Computed values

Within OFR2, Pb₂GeTeSe₂ (#12) is found to have an energy of mixing from Pb2GeTe3 and Pb2GeSe3 in the Immm structure of 4.139 meV/atom.